First-principles data

1. CrCoF2Cl2 in Cmmm: PBE density 3.878 g/cm³, mean distance to the nearest neighbour 2.133 Å, lattice constant a 6.640 Å, lattice constant b 8.031 Å, lattice constant c 3.530 Å, mean distance from the Cr site to its 2 nearest neighbours 1.964 Å
2. Ag3Au3Sn2 in P-6m2: PBEsol density 12.99 g/cm³, mean distance to the nearest neighbour 2.934 Å, lattice constant a 5.960 Å, lattice constant c 4.789 Å, mean distance from the Ag site to its 12 nearest neighbours 2.960 Å
3. Pb3TaPO8 in R3m: rev-vdW-DF2 density 8.164 g/cm³, mean distance to the nearest neighbour 1.871 Å, lattice constant a 5.767 Å, lattice constant c 20.37 Å, mean distance from the Ta site to its 4 nearest neighbours 1.852 Å
4. Be2LiZnAl2 in Pm: PBE density 2.695 g/cm³, mean distance to the nearest neighbour 2.334 Å, lattice constant a 6.487 Å, lattice constant b 4.770 Å, lattice constant c 6.589 Å, β of the conventional cell 119.3 °
5. rock-salt CdTe in Fm-3m: PBEsol density 7.435 g/cm³, lattice constant a 5.985 Å, mean distance from the Cd site to its 6 nearest neighbours 2.993 Å [expt.: CdTe (cubic, F-43m): density 5.85 g/cm³]
6. molybdenum (Mo) in I4/mmm: PBE density 9.873 g/cm³, mean distance to the nearest neighbour 2.637 Å, lattice constant a 2.637 Å, lattice constant c 4.642 Å, mean distance from the Mo site to its 12 nearest neighbours 2.864 Å [expt.: Mo (cubic, Im-3m): density 10.2 g/cm³]
7. GaIn3O6 in R3: PBEsol density 7.092 g/cm³, mean distance to the nearest neighbour 2.050 Å, lattice constant a 5.393 Å, lattice constant c 14.23 Å, mean distance from the Ga site to its 6 nearest neighbours 2.027 Å
8. In2NP in P3m1: PBE density 5.431 g/cm³, mean distance to the nearest neighbour 2.296 Å, lattice constant a 3.878 Å, lattice constant c 6.447 Å, mean distance from the P site to its 4 nearest neighbours 2.510 Å